ωB97M-V//ωB97X-D3(BJ) run on gaseous B(OMe), name: methoxoboron finished: B 2s AO contribution to the ionized MO (vertical ionization) = 67 %, B 2p AO contribution to the ionized MO (vertical ionization) = 22 %, RMS radius of the vertically ionized orbital = 1.2 angstrom
ωB97M-V//ωB97X-D3(BJ) run on gaseous B(NH2), name: amidoboron finished: B 2s AO contribution to the ionized MO (vertical ionization) = 60 %, B 2p AO contribution to the ionized MO (vertical ionization) = 27 %, fraction of the vertically ionized orbital outside the occupied free-atom shells = 4 %, RMS radius of the vertically ionized orbital = 1.3 angstrom
ωB97M-V//ωB97X-D3(BJ) run on gaseous BCl(OtBu), name: (tert-butoxo)chloroboron finished: B 2s AO contribution to the ionized MO (vertical ionization) = 32 %, B 2p AO contribution to the ionized MO (vertical ionization) = 30 %, Cl 3p AO contribution to the ionized MO (vertical ionization) = 15 %, O 2p AO contribution to the ionized MO (vertical ionization) = 10 %, fraction of the vertically ionized orbital outside the occupied free-atom shells = 10 %, RMS radius of the vertically ionized orbital = 1.6 angstrom
ωB97M-V//ωB97X-D3(BJ) run on gaseous B(OEt), name: ethoxoboron finished: B 2s AO contribution to the ionized MO (vertical ionization) = 66 %, B 2p AO contribution to the ionized MO (vertical ionization) = 23 %, RMS radius of the vertically ionized orbital = 1.3 angstrom
ωB97M-V//ωB97X-D3(BJ) run on gaseous B(vinyl), name: vinylboron finished: B 2s AO contribution to the ionized MO (vertical ionization) = 44 %, B 2p AO contribution to the ionized MO (vertical ionization) = 38 %, C 2p AO contribution to the ionized MO (vertical ionization) = 7 %, fraction of the vertically ionized orbital outside the occupied free-atom shells = 5 %, RMS radius of the vertically ionized orbital = 1.4 angstrom
ωB97M-V//ωB97X-D3(BJ) run on gaseous B(OiPr), name: isopropoxoboron finished: B 2s AO contribution to the ionized MO (vertical ionization) = 66 %, B 2p AO contribution to the ionized MO (vertical ionization) = 24 %, RMS radius of the vertically ionized orbital = 1.3 angstrom
ωB97M-V//ωB97X-D3(BJ) run on gaseous B(SH), name: (sulfanyl)boron finished: B 2s AO contribution to the ionized MO (vertical ionization) = 50 %, B 2p AO contribution to the ionized MO (vertical ionization) = 28 %, S 3p AO contribution to the ionized MO (vertical ionization) = 16 %, fraction of the vertically ionized orbital outside the occupied free-atom shells = 5 %, RMS radius of the vertically ionized orbital = 1.5 angstrom